First-principles data

## intermetallic Mg15Y (space group P-6m2, #187)
HISS results
electronic DOS in a window of about ±0.4 eV centered on the Fermi energy: 0.385 states/eV per atom

## titanium iridium silicide Ti3Ir2Si3 (space group Cmcm, #63)
r2SCAN+SOC results
electronic DOS in a window of about ±0.4 eV centered on the Fermi energy: 0.611 states/eV per atom

## TaGe2 (space group P3212), Co substituting for Ge, 1 in 18
optB86b-vdW results
electronic DOS in a window of about ±0.4 eV centered on the Fermi energy: 0.412 states/eV per atom
spin polarization near EF: -13.93 %
net spin magnetization integrated over the cell: 1.025 μB
largest on-site spin moment: 0.896 μB

## T′-CuLa2O4, Ti on the La site, site fraction 1/10
HSE06 results
electronic DOS in a window of about ±0.4 eV centered on the Fermi energy: 0.072 states/eV per atom

## intermetallic LaCoNi (space group P-6m2, #187), neutral Co-on-Ni antisite defect, 24-atom supercell
r²SCAN results
electronic DOS in a window of about ±0.4 eV centered on the Fermi energy: 0.960 states/eV per atom
spin polarization near EF: -38.71 %
net spin magnetization integrated over the cell: 11.12 μB
largest on-site spin moment: 1.454 μB

## intermetallic Li2Tl (space group Cmcm, #63), Pb on the Tl site, site fraction 1/12
r2SCAN+rVV10 results
electronic DOS in a window of about ±0.4 eV centered on the Fermi energy: 0.262 states/eV per atom

## V3Ir5 (space group Amm2), Ag substituting for Ir (site 2 of 3), 1 in 20
r²SCAN results
electronic DOS in a window of about ±0.4 eV centered on the Fermi energy: 0.776 states/eV per atom

## Ga3In3N5As (space group Cm, #8)
HSE06 results
electronic DOS in a window of about ±0.4 eV centered on the Fermi energy: 0.047 states/eV per atom

## Sc3CoIn2 (space group P4/mmm)
GGA-PBEsol results
electronic DOS in a window of about ±0.4 eV centered on the Fermi energy: 0.611 states/eV per atom
spin polarization near EF: -5.04 %
largest on-site spin moment: 0.844 μB

## Sn2Si6C7Ge (space group Cm, #8), N on the C site (site 2 of 7), site fraction 1/14
r²SCAN results
electronic DOS in a window of about ±0.4 eV centered on the Fermi energy: 0.114 states/eV per atom

## manganese tungsten nitride MnWN2 (space group P6_3/mmc, #194)
HSE06 results
electronic DOS in a window of about ±0.4 eV centered on the Fermi energy: 0.108 states/eV per atom
spin polarization near EF: 14.49 %
largest on-site spin moment: 4.101 μB

## intermetallic La13Zn2 (space group P-1, #2)
HISS results
electronic DOS in a window of about ±0.4 eV centered on the Fermi energy: 1.071 states/eV per atom

## Sn3TaTe4S2Se2 (space group Pm, #6)
vdW-DF2 results
electronic DOS in a window of about ±0.4 eV centered on the Fermi energy: 0.347 states/eV per atom

## Cu2Al3 (space group P-3m1), Ge substituting for Al (6-fold site), 1 in 18
GGA-PBEsol results
electronic DOS in a window of about ±0.4 eV centered on the Fermi energy: 0.281 states/eV per atom

## intermetallic NbRuAu (space group Cmcm, #63), neutral Au vacancy, 36-atom supercell
r2SCAN+D3(BJ)-ATM results
electronic DOS in a window of about ±0.4 eV centered on the Fermi energy: 0.510 states/eV per atom

## ordered CuGa0.5Al1.5 (space group P-4m2, #115), Co on the Cu site, site fraction 1/8
LDA results
electronic DOS in a window of about ±0.4 eV centered on the Fermi energy: 0.341 states/eV per atom

## intermetallic TaCo2 (space group Fd-3m, #227), In on the Co site, site fraction 1/16
optB88-vdW results
electronic DOS in a window of about ±0.4 eV centered on the Fermi energy: 1.353 states/eV per atom
largest on-site spin moment: 0.001 μB

## intermetallic ScPd (space group Pm-3m, #221), neutral O interstitial, 32-atom supercell
vdW-DF2 results
electronic DOS in a window of about ±0.4 eV centered on the Fermi energy: 0.764 states/eV per atom

## platinum tin phosphide Pt5SnP (space group P4/mmm, #123), Ni on the Pt site (11-fold site), site fraction 1/20
r²SCAN results
electronic DOS in a window of about ±0.4 eV centered on the Fermi energy: 0.359 states/eV per atom

## In3N2As (space group Cm, #8), neutral N vacancy (site 4 of 4), 36-atom supercell
rMS-RPBEl results
electronic DOS in a window of about ±0.4 eV centered on the Fermi energy: 0.142 states/eV per atom

## intermetallic RuRhZnSn (space group F-43m, #216), Al on the Zn site, site fraction 1/8
r²SCAN results
electronic DOS in a window of about ±0.4 eV centered on the Fermi energy: 0.286 states/eV per atom

## V2CrB6 (space group P6/mmm), Ta substituting for V, 1 in 12
OFR2 results
electronic DOS in a window of about ±0.4 eV centered on the Fermi energy: 0.405 states/eV per atom
spin polarization near EF: 1.42 %
net spin magnetization integrated over the cell: 7.979 μB
largest on-site spin moment: 1.634 μB

## intermetallic Hf2WAl3 (space group R-3m, #166)
r2SCAN+D3(BJ) results
electronic DOS in a window of about ±0.4 eV centered on the Fermi energy: 0.549 states/eV per atom

## intermetallic Zr4RuRh (space group P4/mmm, #123)
r²SCAN results
electronic DOS in a window of about ±0.4 eV centered on the Fermi energy: 0.814 states/eV per atom

## rock-salt ScN (space group Fm-3m), Na substituting for Sc, 1 in 16
GGA-PBEsol results
electronic DOS in a window of about ±0.4 eV centered on the Fermi energy: 0.244 states/eV per atom

## MgRuIrGe (space group F-43m), neutral Ir-on-Ru antisite, 32-atom cell
r²SCAN results
electronic DOS in a window of about ±0.4 eV centered on the Fermi energy: 0.315 states/eV per atom

## cobalt gallium germanide CoGaGe (space group Pnma, #62), As on the Ge site, doped with 25% arsenic
LDA results
electronic DOS in a window of about ±0.4 eV centered on the Fermi energy: 0.571 states/eV per atom

## yttrium palladium zinc silicide Y2Pd3ZnSi4 (space group P-4m2, #115)
HSE06 results
electronic DOS in a window of about ±0.4 eV centered on the Fermi energy: 0.274 states/eV per atom

## Co2HfSi2 (space group I4/mmm), Fe substituting for Co, 1 in 10
HSE03 results
electronic DOS in a window of about ±0.4 eV centered on the Fermi energy: 0.311 states/eV per atom

## Al4Ga3N3As4 (space group Imm2, #44), Si on the As site (site 2 of 4), doped with 12.5% silicon
r2SCAN-L results
electronic DOS in a window of about ±0.4 eV centered on the Fermi energy: 0.126 states/eV per atom

## intermetallic AuAl (space group Cmcm, #63)
LDA results
electronic DOS in a window of about ±0.4 eV centered on the Fermi energy: 0.258 states/eV per atom

## intermetallic Ta2Co (space group I4/mcm, #140)
LDA results
electronic DOS in a window of about ±0.4 eV centered on the Fermi energy: 0.935 states/eV per atom